| Crystal | Symmetry | System | Functional | Remark | Result |
|---|---|---|---|---|---|
| amorphous In-Ga-Zn-O (In:Ga:Zn = 10:1:1) | - | In atom (bonded to 5 O; 3.78 Å from the defect) at an O vacancy with one H 2.1 Å away (charge -1; as H on metal; the missing O was bonded to 3 In and 1 Zn; the metals nearest to the vacant site are In at 1.6 Å, In at 1.8 Å, Zn at 2.4 Å, In at 2.8 Å and In at 3.5 Å) | r2SCAN | such values missed their lab check, which had only other elements; a learned potential made the glass; it may ionize in a larger cell; metals trap two of the electrons, and in HSE06 such forms are almost never as stable as charge +1 | ¹¹⁵In quadrupole coupling C_Q (eQV_zz/h) 227 MHz; EFG tensor asymmetry 0.81 |
| CoH(PF₃)₄* → Co(PF₃)₄* + H* on Co/Si-terminated CoSi(100) with 5.1 preadsorbed CH₃ per nm² | - | 1.56 nm² cell | RPBE//rev-vdW-DF2 | the barrier may be too high, as the path starts above the reactants' lowest state | TS energy vs. gas-phase reactant 2.06 eV |
| elementary step SiH₃Cl(ads) → SiH₂Cl(ads) + H(ads) on NiSi(111) terminated by both Ni and Si, at a 1-dimethylamino-2-propoxide precoverage of 1.9 nm⁻² | - | 1.54 nm² cell, dmap: 1-dimethylamino-2-propoxide | harmonic transition-state theory on r2SCAN+rVV10//rev-vdW-DF2 | the same calculation in rev-vdW-DF2 missed its lab check on clean surfaces' barriers; the layer has a lower arrangement that the search missed | log10(k_f/s⁻¹) at 200 °C 11.1; log10(k_f/s⁻¹) at 300 °C 11.4; log10(k_f/s⁻¹) at 400 °C 11.5; log10 of the reactive sticking coefficient at 300 °C, neglecting site blocking by the layer 0.0 |
| SiMe3(NHSiMe3) adsorbed on bare GaN(10-10) | - | coverage 0.55 per nm², intact | r2SCAN+rVV10 | at best metastable, as a reacted form is lower in r2SCAN+rVV10 | net Bader charge of the adsorbate 0.12 e; vacuum energy level shift on adsorption -0.96 eV |
| diamond cubic Si | Fd3̄m, cubic | platinum–sulfur defect pair (Pt_Si–S_Si), charge -1, spin 1/2, about Cs symmetry, nucleus: Si with 1 S at 2.20 Å and 3 Si at 2.32 to 2.39 Å, 3.73 Å from the atom with the most spin, mean of 2 alike | PBEsol on HSE06 geometries | this charge is never the stable one | Voronoi atomic spin population ρ 0.011 electrons |
| diamond-cubic Ge | - | niobium on a lattice site (Nb_Ge), neutral, 1 unpaired electron, Nb relaxed off the site, like an interstitial beside a vacancy, 1e20 defects/cm³ | r2SCAN + T-matrix and Boltzmann transport | this method missed its lab check; leaves out scattering by the defect's spin or reorientation; rough, as its electronic state depends on the k-points | average inverse phonon lifetime due to defects at 0.5 THz 0.098 ns⁻¹; average inverse phonon lifetime due to defects at 1 THz 2.1 ns⁻¹; average inverse phonon lifetime due to defects at 1.5 THz 61 ns⁻¹; average inverse phonon lifetime due to defects at 2 THz 80 ns⁻¹; average inverse phonon lifetime due to defects at 3 THz 140 ns⁻¹; average inverse phonon lifetime due to defects at 4 THz 160 ns⁻¹ |
| Si-Si back-bond oxidation of corner Si(OH)-Si on an H-saturated Si10 cluster mimicking a (111) silicon face, by H₂O₂ and HF in water | - | 3 further explicit waters, etchant at 1 mol/L, its parts already together, multistep oxidation | B3LYP-D4/C-PCM | this method missed its lab check | Gibbs energy change at 25 °C on going from the structure at the foot of the ωB97M-V barrier to the one at its top 95.4 kJ mol⁻¹ |
| hydroxyl-covered α-Al₂O₃(11̄02) bearing 4.1 bridging and 4.1 terminal OH per nm² | - | Cl atom (bonded to Hf; accepting an H bond from O; one of 2 alike) of intact adsorbed HfCl4, coverage 0.82 per nm² | r2SCAN+rVV10 | a bond of the surface opens | interatomic distance between bonded Cl and Hf atoms 2.41 Å; H-to-acceptor distance in the hydrogen bond received from oxygen 2.56 Å; z coordinate relative to the highest non-hydrogen atom of the slab without adsorbate 2.3 Å |
| amorphous In-Ga-Zn oxide (In:Ga:Zn = 3:1:2) | - | metal with a share of the trapped electrons at an O vacancy (charge 0) | LAK ΔSCF on r2SCAN geometries | not checked against measurements; a learned potential made the glass; some sites may ionize in a larger cell; some sites include a lasting rearrangement of the glass | In 3d core-level shift (CLS) averaged over the 11 sites with 5 O as bonded neighbours and referenced to the mean In binding energy in the defect-free film -0.32 eV |
| second intermediate in the aqueous cleavage of the Ge-Ge bond of Ge(OGeH3)2(GeH3)-GeH3 (a cluster model of germanium under its native oxide) by OH⁻ | - | 3 further explicit waters, etchant at 1 mol/L, associative path; at this point: with the bond broken and a new group on the center | B3LYP-D4/C-PCM | - | Ge(central)–Ge(leaving) bond length 4.129 Å |
| Zn2SnO4 (P4122) with Mo on 12.5% of the Zn sites (3.1×10²¹ cm⁻³) | - | periodic array of neutral dopants, site beside 6 O, at the undoped r2SCAN lattice, no spin-orbit coupling | HSE06 on r2SCAN geometries | not checked against measurements; the valence band edge is ill-defined | Mo d-band center (minority spin, in the conduction band) relative to the valence band maximum 6.11 eV; bottom of the minority-spin molybdenum d level in the conduction band above the valence band edge 5.41 eV; upper band edge of the Mo d level (minority spin) in the CB above the VB edge 6.52 eV; degree of filling of the minority-spin molybdenum d impurity level lying in the conduction band 0.0 %; minority-spin Mo d conduction-band level weight on Mo 66 % |
| amorphous In-Ga-Zn-O (In:Ga:Zn = 4:2:3) | - | Ga atom (bonded to 4 O; 3.04 Å from the defect) at an O vacancy with one H 2.2 Å away (charge -1; as H on metal; the missing O was bonded to 1 In, 1 Ga and 2 Zn; the metals nearest to the vacant site are Zn at 1.4 Å, Ga at 1.5 Å, Zn at 2.0 Å, In at 2.4 Å and Zn at 3.4 Å) | LAK on r2SCAN geometries | such values missed their lab check; a learned potential made the glass; it may ionize in a larger cell; metals trap two of the electrons, and in HSE06 such forms are almost never as stable as charge +1 | ⁷¹Ga quadrupole coupling C_Q (eQV_zz/h) -16.6 MHz |
| zircon-type HfSiO₄ | - | hafnium-site tin (Sn_Hf), charge +1, spin 1/2, about C1 symmetry, nucleus: O with 1 Si at 1.66 Å and 2 Hf at 2.20 to 2.27 Å, 2.35 Å from the atom with the most spin | HSE06 | - | site-projected net spin of p character (PAW sphere) 0.276 electrons |
| gaseous NiOI | - | name: iodooxonickel | binary-encounter-Bethe (BEB) theory on G0W0 levels//ωB97X-D3(BJ) | not checked against measurements | 10 eV total electron ionisation (EI) cross-section 0.0324 Å²; 12 eV total electron ionisation (EI) cross-section 0.834 Å²; 15 eV total electron ionisation (EI) cross-section 2.41 Å²; 20 eV total electron ionisation (EI) cross-section 4.68 Å²; 30 eV total electron ionisation (EI) cross-section 7.50 Å²; 50 eV total electron ionisation (EI) cross-section 9.58 Å² |
| rutile SnO2 | P42/mnm | Sb on Sn's site next to a vacancy of Sn, charge -2, spin 1/2, about C1 symmetry, nucleus: O with 3 Sn at 2.07 to 2.09 Å, 2.62 Å from the atom with the most spin | PBEsol on HSE06 geometries | not fully relaxed | Fermi contact hyperfine coupling a_iso of ¹⁷O -8.54 MHz; ¹⁷O anisotropic HFCC A_aniso (A∥ = A_iso + 2A_aniso) -18.3 MHz; e²qQ/h for ¹⁷O 4.85 MHz; Voronoi atomic spin population ρ 0.112 electrons |
| CH3N(CH3)CH2CH2NCH2 adsorbed on Co/Si-terminated CoSi2(110) | - | - | detailed balance with unit sticking on RPBE//rev-vdW-DF2 | the same calculation in rev-vdW-DF2 missed its lab check on binding energies | log10 of the desorption rate constant in s⁻¹ at 200 °C 10.6; log10 of the desorption rate constant in s⁻¹ at 300 °C 12.3; log10 of the desorption rate constant in s⁻¹ at 400 °C 13.4 |
| hydroxylated (0001) surface of hexagonal La₂O₃ with 10.0 OH groups per nm² | - | C atom (bonded to 3 H and C; one of 2 alike) of intact adsorbed iPrOH, coverage 0.83 per nm² | r2SCAN on r2SCAN+rVV10 geometries | one of several forms of this termination; the surface is metastable, as it has a lower form | ground-state partial charge on C from Bader analysis -0.04 e |
| a-Si₃N₄ slab carrying 4.3 F and 4.3 NH per nm² of surface | - | etch step (*N)2SiF2 + H(g) → (*N)SiHF2 + *N• (H• breaking the Si-N back bond, from the Si side; once the site has reacted with 1 HF), at a site with one Si that starts bonded to F at 1.58, F at 1.58, N at 1.72 and N at 1.74 Å, whose 1.74 Å bond breaks, 1.16 nm² cell | RPBE//r2SCAN+rVV10 | not checked against measurements; its edge-sharing tetrahedra may be unusually reactive; one patch of a glass that a learned potential made; one site of one small amorphous model; the surface is metastable, as it has a lower form | reaction energy ΔE_r (product relative to isolated reactants) -0.11 eV |
| interstitial Ru in amorphous Y₂Si₂O₇ | - | charge +2, mean over cells | r2SCAN | not checked against measurements; a learned potential made the glass; a lower path may be missing | activation barrier for moving 10 Å from the ground-state site 2.89 eV |
| zinc-blende InP | F-43m | Ge on P's site, charge 0, spin 1/2, about C1 symmetry, nucleus: Ge with 4 In at 2.57 to 2.70 Å, part of the defect and with the most spin | HSE06 | sensitive to the k-mesh; the isotropic part lacks core polarization | smallest-magnitude principal value of the ⁷³Ge hyperfine tensor 24.8 MHz; ⁷³Ge principal hyperfine coupling constant of intermediate magnitude 25.2 MHz; principal component of A(⁷³Ge) with the largest absolute value -25.4 MHz |
| Re | P6₃/mmc, hexagonal | O trapped at a vacancy, vacancies in equilibrium, under 1 bar of O2, if no compound forms | r2SCAN | not checked against measurements | log10 of the equilibrium concentration of dissolved O in atoms per host atom at 100 °C -19.8; log10 of the equilibrium concentration of dissolved O in atoms per host atom at 400 °C -13.0; log10 of the equilibrium concentration of dissolved O in atoms per host atom at 800 °C -9.7 |
| LiF(100) facet | - | reaction Li* + F* + CH3COOH(g) → Li(CH3COO)* + HF(g) at a top Li atom (originally bonded to 5 F), 1.18 nm² cell | r2SCAN+rVV10 | not checked against measurements | ΔE of ligand uptake 0.58 eV |
| pristine molybdenum (110) substrate | - | C atom (bonded to H and 2 C, and to 3 Mo of the surface) of intact adsorbed RuCp2, coverage 0.89 per nm² | r2SCAN on r2SCAN+rVV10 geometries | partly dissociated, with a bond stretched by over 18% | ground-state partial charge on C from Bader analysis -0.38 e; Bader charge on C in the core-hole state, including the charge of the hole -1.20 e; change in adsorbate Bader electron population from the ground state to the core-hole state (overestimates electron transfer) 0.84 |
| α-cristobalite SiO₂(101) terminated by 4.9 non-geminal single silanol groups per nm² | - | reaction O-V(NEtMe)3* → O-VH(NEtMe)2* + MeN=CHMe (β-hydride elimination; following O-H* + V(NEtMe)4 → O-V(NEtMe)3* + HNEtMe; the grafted V is bonded to one O of the surface), 1.63 nm² cell | r2SCAN+rVV10 | not checked against measurements | ΔE‡ 1.81 eV; barrier for the back reaction of the adsorbed products 0.35 eV; ΔE‡_overall, largest rise from any state to a subsequent one, desorption step included 2.30 eV |
| InGaZnO₄ in the amorphous phase | - | Zn atom (with a share of the trapped electrons; neighbours O at 2.08, 2.08, 2.08 and 2.30 Å; nearest metal Zn at 2.53 Å; 1.79 Å from the defect) at an O vacancy with one H 3.5 Å away (charge -1; as H on metal; the missing O was bonded to 3 In and 1 Zn; the metals nearest to the vacant site are Zn at 1.5 Å, Zn at 1.7 Å, Zn at 1.8 Å, Zn at 2.4 Å and Zn at 3.2 Å) | r2SCAN | not checked against measurements; a learned potential made the glass; metals trap two of the electrons, and in HSE06 such forms are almost never as stable as charge +1; includes a lasting rearrangement of the glass; without the cell's charged background, about 0.2 eV higher per unit of positive charge; with the core hole its sign may differ | initial-state ΔBE(Zn 1s) vs. the Zn mean in the defect-free film 0.64 eV; Zn 1s binding energy shift in the initial-state approximation, relative to the same atom without the defect 0.62 eV |
| O₂ adsorbed at Ru(101̄5) with 2.4 nm⁻² of pre-adsorbed Me-amd | - | 1.69 nm² cell, Me-amd: N,N'-dimethylacetamidinate | rev-vdW-DF2 | this method missed its lab check on clean surfaces; an adsorbed state may be short-lived; it may split as it lands; the clean surface's cell may differ in width | shift in adsorption energy vs. the clean surface (positive if weaker) 0.37 eV |
| Hf_Ta in a-Ta₇₅Si₂₅ | - | mean over sites | PBEsol on r2SCAN geometries | not checked against measurements; a learned potential made the glass; only 2 sites gave a value; sites were chosen for an easy hop of the host's atom | E_b(solute–V_Ta), neighbouring pair, positive for attraction 0.24 eV; activation barrier for a jump into an adjacent vacant Ta site 0.36 eV; activation energy of the vacancy hop relative to that of Ta itself (difference in barriers minus vacancy binding) -0.51 eV |
| amorphous In-Ga mixed oxide with a molar In-to-Ga ratio of 3:1 | - | In atom (bonded to 5 O; 3.63 Å from the defect) at interstitial H (charge +1; as a hydroxyl; nearest metals In at 2.6 Å, Ga at 2.6 Å, Ga at 2.7 Å, In at 2.9 Å and In at 2.9 Å) | r2SCAN | such values missed their lab check, which had only other elements; a learned potential made the glass; the sign means little, as η is near 1 | ¹¹⁵In quadrupole coupling C_Q (eQV_zz/h) -263 MHz; EFG tensor asymmetry 0.90 |
| Ga vacancy near the interface of SiO₂ on the polar faces of GaN | - | 5.9 Å into the GaN from interface 1, the Ga face, (0001), of GaN against SiO2, at a site bonded to 4 N | HSE06 | one site in one model; this method missed its lab check | isotropic HFCC (14N) of the atom with the largest spin population, charge state 0 12.3 MHz |
| amorphous In-Ga oxide (In:Ga = 1:2) | - | O atom (bonded to 1 In and 2 Ga; 1.86 Å from the defect) at interstitial H (charge -1; as a hydroxyl; nearest metals Ga at 2.4 Å, Ga at 2.5 Å, Ga at 2.7 Å, Ga at 2.8 Å and In at 3.2 Å) | HSE06 on r2SCAN geometries | such values missed their lab check; a learned potential made the glass; it may ionize in a larger cell; metals trap two of the electrons, and in HSE06 such forms are almost never as stable as charge +1 | ¹⁷O QCC (C_Q) -5.49 MHz |
| gaseous Mn(OH)(hfac)⁺ | - | quintet, cation of: (hexafluoroacetylacetonato)(hydroxo)manganese | ωB97X-D3(BJ) | - | min. Mn-O distance (centre to ligand) 1.711 Å; largest Mn–O separation between centre and ligand 1.861 Å; narrowest O–Mn–O angle 93 °; maximum bond angle θ(O-Mn-O) 155 ° |
| cubic Y₂O₃ | Ia3̄, cubic | nitrogen–nitrogen defect pair (N_O–N_O), charge -1, spin 1/2, about C2 symmetry, nucleus: Y with 1 N at 2.29 Å and 5 O at 2.29 to 2.34 Å, 2.29 Å from the atom with the most spin, mean of 2 alike | DD-PBE0 on HSE06 geometries | this charge is never the stable one; the isotropic part lacks core polarization | ⁸⁹Y isotropic hyperfine coupling constant 3.18 MHz; anisotropic ⁸⁹Y hyperfine parameter b (A∥ = a + 2b) -0.28 MHz |